First-principles data

| Crystal | System | Functional | Remark | Ru 3d5/2 binding energy shift relative to the substrate peak [eV] |
|---|---|---|---|---|
| RuAl(110) (clean surface) | surface Ru atom (bonded to 6 Al and 4 Ru, and to Cl of the adsorbate; 0.1 Å above the adsorbate-free surface's top heavy atom; one of 2 alike) beside adsorbed atomic Cl, surface coverage 1.00 nm⁻² | PBEsol ΔSCF on r2SCAN+rVV10 geometries | its lab check passed, but had no case like this | 0.00 |